With ωB97X-D3(BJ), we obtain for the insertion B(CH$_{3}$)$_{3}$(g) + SiF$_{2}$(g) → CH$_{3}$B(CH$_{3}$)SiF$_{2}$CH$_{3}$(g) a B-C distance (reacting bond in the first reactant) of 1.58 Å, a B-C Mayer bond order (reacting bond in the first reactant) of 1.19 and a Hirshfeld charge on the B in the first reactant of 0.20 e.